| Compound | Symmetry | Functional | Result |
|---|---|---|---|
| Na$_{2}$LiI$_{3}$ | Immm, no. 71 | hybrid DFT (HSE06) | theoretical min. direct gap 4.88 eV; theoretical band gap including spin-orbit coupling 4.51 eV; theoretical E$_{g}$^dir (with SOC) 4.51 eV |
| SrLaPd2 | P21/m | DFT (r2SCAN) | bulk modulus B 52 GPa |
| TlCu2HfBr8 | P-1 | r2SCAN+rVV10 | energy above hull (E$_{hull}$) 46 meV/atom; atomisation energy per atom 3.39 eV/atom; ρ$_{calc}$ 5.35 g cm⁻³; DFT+SOC formation energy -0.945 eV/atom |
| La$_{3}$Zn$_{2}$In$_{3}$ | Immm, no. 71 | DFT (r2SCAN) | electric field gradient V$_{zz}$ at Zn 1.76 ×10²¹ V/m²; EFG asymmetry (Zn) 0.23; size of the Zn NMR quadrupolar coupling C$_{Q}$ 5.18 MHz; highest Zn NQR frequency 1.54 MHz |